At the r²SCAN with independent particles and HSE06's gap level, rhombohedral Ba4Mg2B3C9O15N9 in #146 (gap: HSE06, wavelength: 589, thickness: 500) shows a polarization anisotropy of the absorption onset of 0.28 eV, a linear absorption coefficient at a wavelength of 589 nm of 0.00 per μm, a photovoltaic efficiency limit for an absorber thickness of 500 nm of 0.0 %, a high-frequency dielectric constant ε_∞ in the independent-particle approximation of 3.23 and an Abbe value of 41.0.
At the r²SCAN+D4 with independent particles and HSE06's gap level, rhombohedral Ga2Ge2TeSe in #160 shows a polarization anisotropy of the absorption onset of 0.45 eV, a photovoltaic efficiency limit for an absorber thickness of 500 nm of 25.7 %, a high-frequency dielectric constant ε_∞ in the independent-particle approximation of 10.02 and a linear absorption coefficient at a wavelength of 589 nm of 5.59 per μm.
According to r²SCAN+rVV10 with independent particles and G0W0's gap, triclinic KB3S5 in #1 (gap: G0W0, wavelength: 589, thickness: 500) has a polarization anisotropy of the absorption onset of 0.26 eV, a linear absorption coefficient at a wavelength of 589 nm of 0.00 per μm, a photovoltaic efficiency limit for an absorber thickness of 500 nm of 0.0 %, a high-frequency dielectric constant ε_∞ in the independent-particle approximation of 4.14 and an Abbe value of 25.1.
At the r²SCAN+rVV10 with independent particles and HSE06's gap level, triclinic Na2N2O3 in #2 (gap: HSE06, wavelength: 589, thickness: 500) shows a polarization anisotropy of the absorption onset of 1.25 eV, a linear absorption coefficient at a wavelength of 589 nm of 0.00 per μm, a photovoltaic efficiency limit for an absorber thickness of 500 nm of 0.0 %, a high-frequency dielectric constant ε_∞ in the independent-particle approximation of 2.83 and an Abbe value of 18.1.
According to r²SCAN with independent particles and HSE06's gap, monoclinic YSiHBrF3 in #10 has a polarization anisotropy of the absorption onset of 2.79 eV, a high-frequency dielectric constant ε_∞ in the independent-particle approximation of 2.86, a photovoltaic efficiency limit for an absorber thickness of 500 nm of 2.8 % and a linear absorption coefficient at a wavelength of 589 nm of 0.00 per μm.
According to r²SCAN+U with independent particles and r²SCAN+U's gap, rhombohedral FeVO3 in #155 has a polarization anisotropy of the absorption onset of 0.00 eV, a high-frequency dielectric constant ε_∞ in the independent-particle approximation of 10.19, a linear absorption coefficient at a wavelength of 589 nm of 13.20 per μm and a photovoltaic efficiency limit for an absorber thickness of 30 nm of 2.0 %.
According to r²SCAN with independent particles and HSE06's gap, monoclinic Zn8Si18O41(BO3)2 in #5 (gap: HSE06, wavelength: 355, thickness: 500) has a polarization anisotropy of the absorption onset of 0.72 eV, a linear absorption coefficient at a wavelength of 355 nm of 0.00 per μm, a photovoltaic efficiency limit for an absorber thickness of 500 nm of 0.0 %, a high-frequency dielectric constant ε_∞ in the independent-particle approximation of 2.32 and an Abbe value of 71.3.
According to r²SCAN with independent particles and HSE06's gap, monoclinic In4SeS3 in #9 (gap: HSE06, wavelength: 633, thickness: 500) has a polarization anisotropy of the absorption onset of 0.26 eV, a linear absorption coefficient at a wavelength of 633 nm of 0.00 per μm, a photovoltaic efficiency limit for an absorber thickness of 500 nm of 13.9 % and a high-frequency dielectric constant ε_∞ in the independent-particle approximation of 8.19.